Computed values

Compound	Symmetry	Theory	Bulk modulus K [GPa]
ScTiInC	P-6m2	PET-OMat-S (machine-learned potential)	97
ThPdSn	F-43m	AM05	108